DFT results

H-terminated 4H-SiC(0001) (one H per surface Si atom), etch step (*C)3SiH + H2O(g) → (*C)2SiH(OH) + *CH (H2O breaking the Si-C back bond), lateral cell size: 0.98 nm²
functional: r²SCAN+rVV10
remark: this method missed its lab check on barriers; on the hexagonally stacked one of this polytype's two terraces
barrier height ΔE‡ above the adsorbed pre-reaction complex: 2.32 eV
barrier height relative to the separated reactants: 2.22 eV
activation energy of the reverse reaction: 1.32 eV
overall reaction barrier, taken as the greatest climb from any state to one after it: 2.32 eV

NH$_2$/NH-terminated amorphous Si$_3$N$_4$ (4.3 NH$_2$/nm², 4.3 NH/nm²), reaction [C2HN3]H* + RuO4 → [C2HN3]ORuO2(OH)* at a full inhibitor layer of 1,2,4-triazole (bound by triazole + NH2* → C2H2N3* + NH3; 3.4 per nm²), 1.16 nm² supercell, gas pressure 10 Pa
functional: transition-state theory on rev-vdW-DF2//r²SCAN+rVV10
remark: not checked against measurements; its edge-sharing tetrahedra may be unusually reactive; one patch of a glass that a learned potential made; the slab has a lower form; with estimated vibrations
Arrhenius activation energy for reaction from the adsorbed state (250 °C): 1.08 eV
log10 of the forward rate constant from the adsorbed state (s⁻¹) at 250 °C: 1.3
log10 of the rate constant of the reverse reaction in s⁻¹ at 250 °C: -6.2
lg of the reactive collision probability at the surface at 250 °C: -10.5

HF adsorbate on a bare α-Al$_2$O$_3$(1-102) slab, coverage 0.82 per nm², reacted: split into F (on Al) and H (on O), 1 F-H bond opened
functional: rev-vdW-DF2//r²SCAN+rVV10
remark: not checked against measurements
adsorption energy with surface reaction, referenced to the gas-phase molecule (exothermic negative): -2.09 eV

HF-adsorbed aminated monoclinic HfO$_2$(001) (5.7 HF/nm² on a surface with 3.8 bridging NH$_2$/nm² and 3.8 bridging OH/nm²), in-plane supercell area: 1.05 nm2
functional: r²SCAN+rVV10
remark: a rebuilt layer, which a real surface needn't reach; the starting surface has a lower form
mean net atomic charge (Bader) before modification, surface N that gains 1 added H neighbors: -1.33 e
mean Bader charge of surface N bonded to 1 added H, after modification: -1.15 e
average backbond length to Hf before the modification for surface N bound to 1 of the added H (intact backbonds only): 2.200 Å
average length of the unbroken N–Hf back bonds after surface modification, for surface N atoms with 1 added H attached: 2.374 Å

gaseous Ge(OH)(dmap)⁻, doublet, rearranged, anion of: (1-dimethylamino-2-propoxo)(hydroxo)germanium
functional: ωB97X-D3(BJ)
remark: the ion is at best metastable
Hirshfeld atomic charge of Ge: -0.21 e
Ge Hirshfeld spin population: 0.82

a-In–Ga–Zn–O with cation ratio In:Ga:Zn = 2:1:1, In atom (neighbours O at 2.04, 2.08, 2.10 and 2.34 Å; H at 1.88 Å; nearest metal Ga at 3.14 Å; 1.88 Å from the defect) at an O vacancy holding two H (charge +2; as one H on metal and a hydroxyl; the missing O was bonded to 4 In; nearest metals In at 2.0 Å, In at 2.3 Å, In at 2.4 Å, In at 2.7 Å and In at 3.6 Å)
functional: DFT-r2SCAN
remark: such values missed their lab check, which had only other elements; a learned potential made the glass
¹¹⁵In nuclear quadrupole coupling constant (C_Q): -143 MHz
EFG tensor asymmetry: 0.56

gas-phase dissociative ionization e⁻ + HfCl3(OMe) → HfCl3 + OCH3⁺ (rearranged) + 2 e⁻
functional: r²SCAN-D4//ωB97X-D3(BJ)
remark: not checked against measurements
thermochemical threshold at 0 K: 12.62 eV

the reaction TiI4(g) + 3/2 [AlI3]2(g) + 13/2 H2(g) → Al3Ti(s) + 13 HI(g)
functional: r²SCAN+rVV10//rev-vdW-DF2
remark: this method missed its lab check, putting depositions too far uphill
E$_{elec}$(products) − E$_{elec}$(reactants): 13.22 eV
reaction free energy at 200 °C with each gas at 1 bar: 9.99 eV
reaction free energy at 300 °C with each gas at 1 bar: 9.40 eV
reaction free energy at 400 °C with each gas at 1 bar: 8.83 eV

Pt [Fm-3m], interstitial H, another low site, H next to 3 Pt, 1.71 Å from the nearest ideal Pt site
functional: DFT-r2SCAN
remark: not checked against measurements; run without spin, though r2SCAN would give the crystal moments
energy relative to the most stable r2SCAN site (H with 4 Pt neighbors) excluding zero-point energy: 0.09 eV

clean (110) surface of molybdenum, W atom (bonded to 6 C, and to Mo of the surface) of intact adsorbed W(CO)6, surface coverage 0.89 nm⁻²
functional: r²SCAN on r²SCAN+rVV10 geometries
remark: partly dissociated, with a bond stretched by over 18%
ground-state QTAIM charge of W: 1.35 e
q$_{Bader}$(W) with the core hole (hole charge included): 0.98 e
screening electrons gained by the adsorbate with the core hole (Bader count, which overstates charge transfer): 1.00

GaN(10-10) surface passivated with one fluorine atom on every top-layer gallium and one hydrogen atom on every top-layer nitrogen, etch step *NH + HCl(g) → Cl (on 1 Ga) + *NH-H (HCl splitting its H-Cl bond), lateral cell size: 0.99 nm²
functional: HSE06-D3(BJ)//r²SCAN+rVV10
theoretical energy gap E$_g$ of the thin slab with its surface states prior to the reaction: 3.85 eV
highest occupied orbital energy of the initial slab on the absolute vacuum scale: -8.71 eV
vacuum-aligned LUMO level of the starting slab: -4.86 eV
theoretical thin-slab energy gap at the reaction saddle point, taking surface states into account: 3.86 eV
theoretical thin-slab band gap including surface states with the products adsorbed: 3.86 eV

a-In–Ga–Zn–O with cation ratio In:Ga:Zn = 1:1:4, O atom (bonded to 4 Zn; 3.95 Å from the defect) at an O vacancy (charge +2; the missing O was bonded to 1 In and 3 Zn; nearest metals In at 2.0 Å, Zn at 2.4 Å, Zn at 2.4 Å, Zn at 2.5 Å and Zn at 3.1 Å)
functional: LAK on r²SCAN geometries
remark: such values missed their lab check; a learned potential made the glass
¹⁷O NMR quadrupolar coupling parameter C_Q: -1.95 MHz

lanthanum and tantalum co-doped Hf$_{0.5}$Zr$_{0.5}$O$_2$, antipolar orthorhombic phase (Pbca), at 12.5% and 12.5% of cation sites, respectively, fully relaxed Hf$_{12}$Zr$_{12}$La$_4$Ta$_4$O$_{64}$ supercell, one special quasi-random structure
functional: DFT-PBEsol
remark: not checked against measurements
shortest pseudocubic lattice parameter: 5.074 Å
intermediate pseudocubic lattice parameter: 5.125 Å
largest pseudocubic lattice parameter: 5.268 Å

the reaction CH3CCH* → CH3CC* + H* on Cu(111)
functional: r²SCAN+rVV10//rev-vdW-DF2
remark: the same calculation in rev-vdW-DF2 missed its lab check
energy barrier for the surface reaction from the adsorbed initial state: 1.72 eV
E$_{TS}$ − E(gas-phase reactant): -0.07 eV

In$_2$O$_3$ in the amorphous phase, In atom (bonded to 5 O and 1 H; to 6 O without the defect; 2.07 Å from the defect) at an O vacancy holding two H (charge 0; as two H on metals; the missing O was bonded to 4 In; nearest metals In at 2.0 Å, In at 2.2 Å, In at 2.3 Å, In at 2.6 Å and In at 3.7 Å)
functional: HSE06 on r²SCAN geometries
remark: such values missed their lab check, which had only other elements; a learned potential made the glass
¹¹⁵In nuclear quadrupole coupling constant (C_Q): 369 MHz

Nb [Im-3m], V substituting for Nb at the unstable stacking fault for 1/2[1-11] slip on (110)
functional: DFT-r2SCAN
Bader charge on V at the site closest to the fault plane: 0.16 e
nearest-neighbor distance of V on the site nearest the fault plane: 2.757 Å
Q$_{Bader}$(V), far from the fault: 0.24 e
V nearest-neighbour distance far from the fault plane: 2.83 Å
relaxation volume far from the fault: -3.3 Å³

IrF$_5$ adsorbed on Si-terminated IrSi(011) (axes b < a < c)
functional: detailed balance with unit sticking on optB88-vdW//rev-vdW-DF2
remark: the same calculation in rev-vdW-DF2 missed its lab check on binding energies; some starts fell apart, so it may be short-lived
log10 of the rate constant for desorption in s⁻¹ at 200 °C: -43.0
log10 of the rate constant for desorption in s⁻¹ at 300 °C: -32.3
log10 of the rate constant for desorption in s⁻¹ at 400 °C: -24.8

ClF$_3$/NiAl(110), clean surface, coverage 1.08 per nm², reacted: split into Cl (on Al and Ni) and 3 × F (on Al), 3 Cl-F bonds opened
functional: vdW-DF2
remark: the same calculation in r2SCAN+rVV10 missed its lab check
adsorption energy with surface reaction, referenced to the gas-phase molecule (exothermic negative): -12.05 eV

gaseous CClBr2I, name: dibromochloroiodomethane
functional: PBE0-D3(BJ)//ωB97X-D3(BJ)
remark: not checked against measurements
E(neutral) − E(anion) with both at the neutral equilibrium geometry: 1.05 eV
adiabatic electron affinity (EA_a): 1.93 eV
vertical detachment energy (VDE) of the anion: 2.81 eV

Li$_2$LaTa$_2$O$_7$ (lithium lanthanum tantalum oxide) [I4/mmm], DFT-r2SCAN optimised crystal structure
functional: LAK
resistivity–mean free path product for transport along a, constant-λ approximation: 26.3 ×10⁻¹⁶ Ω m²
resistivity–mean free path product for transport along c, constant-λ approximation: 12300 ×10⁻¹⁶ Ω m²
resistivity × mean free path (constant MFP, based on direction-averaged conductivity): 39.4 ×10⁻¹⁶ Ω m²

gaseous tris(methylcyclopentadienyl)scandium (Sc(MeCp)3), Sc atom (bonded to 15 C), gas phase, single molecule
functional: HSE06 ΔSCF on r²SCAN+rVV10 geometries
remark: its lab check passed, but lacked some of these elements; less sure for a transition metal in a compound
core-level Sc 2p3/2 binding-energy shift (relative to Sc bonded to 15 C in gaseous ScCp3): -0.36 eV

α-cristobalite SiO2(101) with 4.9 single silanols per nm², Hf atom (in C2H7HfO3Zn; bonded to 3 O, and to 2 O of the surface) of the adsorbed product of the step Hf-O-H* + ZnEt2 → Hf-O-ZnEt* + C2H6 (earlier: HfCl4 binds at O-H and loses Cl as HCl, then H2O replaces the grafted group's Cl with OH, releasing HCl (three times)), coverage 0.61 per nm²
functional: HSE06 ΔSCF on r²SCAN+rVV10 geometries
remark: its lab check passed, but had no case like this; its calibration, in a metal, may not carry over; the product may have lower forms; less sure for a transition metal in a compound
Hf 4f7/2 XPS peak position on a binding-energy scale zeroed at the adsorbate-free surface's vacuum level and calibrated with one measured line: 22.62 eV

the reaction Ti(CH3)(NH)Cl3* → Ti(NH)Cl3* + CH3* on N/Ti-terminated TiN(100)
functional: harmonic transition-state theory on rev-vdW-DF2
remark: this method missed its lab check on barriers
log10 of the forward rate constant in s⁻¹ at 200 °C: 2.1
log10 of the forward rate constant in s⁻¹ at 300 °C: 3.9
log10 of the forward rate constant in s⁻¹ at 400 °C: 5.1
log10 k$_b$ (s⁻¹ per site, unit coverages) at 300 °C: -0.6

gas-phase reaction SeCl2 → SeCl + Cl
functional: PBE0-D3(BJ)
d(Se-Cl) to the leaving ligand in the reactant: 2.145 Å
Wiberg-Mayer bond order to the leaving group (total): 0.96
relaxed force constant of the breaking bond: 258 N/m
Bader fragment charge of the leaving ligand before dissociation: -0.32 e
electronic dissociation energy to frozen fragments: 263 kJ/mol

Ta [Im-3m], step running along the [1-10] direction on the (110) facet, no reconstruction, monolayer-high
functional: r²SCAN+rVV10 on rescaled PBEsol geometries
remark: not checked against measurements; run without spin, though a magnetic state lies lower; not resolved from the numerical error
step-step interaction coefficient A (energy per unit length A/w², terrace width w): 60 meV Å

interstitial Cu at the Σ13 (510)[001] symmetric tilt grain boundary in diamond-cubic Si, in charge state +1, with 1.51 nm² of boundary area per solute atom
functional: DD-PBE0
remark: not checked against measurements; no finite-size charge correction
ΔE$_{seg}$ for the lowest-energy segregation site, bulk Si interstitial reference (negative = attractive): -0.43 eV

Nb_W–V_Se complex in free-standing monolayer 2H-WSe$_2$
functional: r²SCAN+rVV10+SOC
remark: a carrier spreads over the cell; such values missed their lab check
E(0/-1) - E$_{VBM}$: 0.36 eV
E$_{CBM}$ - E(0/-1): 1.06 eV
ε(0/-1) − E$_{vac}$: -4.73 eV

a-In–Ga–Zn–O with cation ratio In:Ga:Zn = 3:1:1, O atom (bonded to 2 Ga and 1 Zn; to 2 In, 1 Ga and 1 Zn without the defect; 2.32 Å from the defect) at interstitial H (charge -1; as H on metal; nearest metals In at 1.9 Å, In at 1.9 Å, Ga at 2.7 Å, Zn at 3.0 Å and Zn at 3.0 Å)
functional: LAK on r²SCAN geometries
remark: such values missed their lab check; a learned potential made the glass; usually not the lowest form at this charge; includes a lasting rearrangement of the glass
¹⁷O NMR quadrupolar coupling parameter C_Q: 4.72 MHz

amorphous InGaZnO4 of low density (5.24 g/cm³), O atom (neighbours Zn at 1.92 Å (which has 4 O), Zn at 2.01 Å (3 O), In at 2.07 Å (5 O), In at 2.42 Å (5 O)), defect-free, quenched sample 1, 1 eV broadening, energy scale calibrated to ZnO's measured peak
functional: r²SCAN with a full core hole
remark: not checked against measurements; a learned potential made the glass
peak absorption cross section at the oxygen K edge (1st peak out of 3): 0.85 Mb
peak absorption cross section at the oxygen K edge (2nd peak out of 3): 0.79 Mb
O K-edge XAS peak height (absolute cross section, 3rd of 3 peaks): 0.68 Mb

gas-phase reaction MoOF3 + H2 → Mo(O)HF2 + HF
functional: transition-state theory on ωB97M(2)//PBE0-D3(BJ)
remark: not checked against measurements
log10 of the effective first-order rate constant in s⁻¹ for 100 Pa of coreactant at 200 °C: -7.0
log10 of the effective first-order rate constant in s⁻¹ for 100 Pa of coreactant at 300 °C: -5.1
log10 of the effective first-order rate constant in s⁻¹ for 100 Pa of coreactant at 400 °C: -3.8

Ir [Fm-3m], compressive loading in the [100] direction, uniaxial stress state
functional: DFT-r2SCAN
remark: past the first instability in r2SCAN
length of the most stretched Ir–Ir bond at 10% compressive strain: 2.822 Å
length of the most stretched Ir–Ir bond at 12% compressive strain: 2.852 Å
length of the most stretched Ir–Ir bond at 14% compressive strain: 2.890 Å
length of the most stretched Ir–Ir bond at 15% compressive strain: 2.911 Å
length of the most stretched Ir–Ir bond at 16% compressive strain: 2.937 Å

CuAl2 [I4/mcm], N migration by the interstitial mechanism, in the slowest direction, within the (001) plane
functional: r²SCAN + harmonic transition-state theory
remark: not checked against measurements
log₁₀ D (D in m²/s) at 100 °C: -42.5
log₁₀ D (D in m²/s) at 400 °C: -26.0
log₁₀ D (D in m²/s) at 800 °C: -18.3
effective activation energy of diffusivity, −k$_B$ d(ln D)/d(1/T), at 400 °C: 2.75 eV
base-10 logarithm of the Arrhenius prefactor for diffusion in m²/s at 400 °C: -5.4